Computed values

BaMg2P2 (space group I4/mmm), (101)-oriented surface, outermost layer P, subsurface Mg, from the bulk band edges | hybrid DFT (HSE06) | electron affinity: 3.9 eV
SrRuO3 (space group C2/m), (31-2) surface, ending in SrRuO3 over SrRuO3, from the bulk band edges | hybrid DFT (HSE06) | electron affinity: 2.8 eV
lanthanum magnesium titanate (La2MgTiO6) (space group P21/c), (10-1)-oriented surface, outermost layer O, subsurface O and O, from the bulk band edges | DFT (r2SCAN) | electron affinity: 2.6 eV
Ge4TeSe3 (space group R3m), (11-20)-oriented surface, outermost layer a half layer of Ge2Se2, subsurface Ge2TeSe, from the bulk band edges | hybrid DFT (HSE06) | electron affinity: 4.1 eV
P2S7 (space group P21/c), (010)-oriented surface, outermost layer S, subsurface S, S, S and S, from the bulk band edges | r2SCAN+rVV10 | electron affinity: 4.2 eV
NaSrBO3 (space group P21/c), (001) surface, ending in Na over O, from the bulk band edges | hybrid DFT (HSE06) | electron affinity: -0.5 eV
Rb2PuO2Cl4 (space group C2/m), (001)-oriented surface, outermost layer Rb, subsurface O, from the bulk band edges | r2SCAN+rVV10 | electron affinity: 5.1 eV
tin tetrafluoride (SnF4) (space group I4/mmm), (001)-oriented surface, outermost layer a half layer of F, subsurface SnF2, from the bulk band edges | hybrid DFT (HSE06) | electron affinity: 6.9 eV
Rb2KNiF6 (space group I4/mmm), (101) surface, ending in half a plane of K over Rb, from the bulk band edges | r2SCAN+U | electron affinity: 3.6 eV
Ag2InGaTe4 (space group I-42m), (102)-oriented surface, outermost layer Ag2InGaTe4, subsurface Ag2InGaTe4, from the bulk band edges | hybrid DFT (HSE06) | electron affinity: 4.7 eV
scheelite SrWO4 (space group I41/a), (112) surface, ending in O over O, from the bulk band edges | hybrid DFT (HSE06) | electron affinity: 2.4 eV
Sr2Ca2P2O (space group I4/mmm), (101) surface, ending in CaO over Sr, from the bulk band edges | hybrid DFT (HSE06) | electron affinity: 0.9 eV
ZnMn2F6 (space group P42/mnm), (001)-oriented surface, outermost layer ZnF2, subsurface MnF2, from the bulk band edges | r2SCAN+U | electron affinity: 2.7 eV
α-silver difluoride, (100)-oriented surface, outermost layer a half layer of Ag, subsurface F, from the bulk band edges | hybrid DFT (HSE06) | electron affinity: 5.9 eV
RbCd(CO3)F (space group P-6m2), (10-10)-oriented surface, outermost layer CdF, subsurface O, from the bulk band edges | hybrid DFT (HSE06) | electron affinity: 3.7 eV
Pd3(AsO4)2 (space group P-1), (011)-oriented surface, outermost layer Pd, subsurface 2 O, from the bulk band edges | hybrid DFT (HSE06) | electron affinity: 5.0 eV
SrMg2N2 (space group P-3m1), (10-10)-oriented surface, outermost layer a half layer of Sr, subsurface MgN, from the bulk band edges | DFT (r2SCAN) | electron affinity: -0.2 eV
Ruddlesden-Popper K3Zn2F7, (001)-oriented surface, outermost layer F, subsurface K, from the bulk band edges | hybrid DFT (HSE06) | electron affinity: 0.3 eV
SrBON (space group P21/c), (001)-oriented surface, outermost layer O, subsurface O and Sr2B2N, from the bulk band edges | DFT (r2SCAN) | electron affinity: 1.2 eV
Cu2CdSiTe2Se2 (space group Fmm2), (113)-oriented surface, outermost layer Te, subsurface Si, from the bulk band edges | r2SCAN+rVV10 | electron affinity: 4.2 eV
KHgSbS3 (space group C2/c), (111) surface, ending in S over Hg, from the bulk band edges | hybrid DFT (HSE06) | electron affinity: 2.7 eV
HgGa4Sb4Te (space group R3m), (0001)-oriented surface, outermost layer a half layer of Hg, subsurface Sb, from the bulk band edges | hybrid DFT (HSE06) | electron affinity: 3.9 eV
BaCa(O2)2 (space group P-1), (001)-oriented surface, outermost layer O, subsurface Ba, from the bulk band edges | DFT (r2SCAN) | electron affinity: 1.5 eV
LaF3 (space group P63/mmc), (10-10) surface, ending in half a plane of F over LaF2, from the bulk band edges | hybrid DFT (HSE06) | electron affinity: 0.1 eV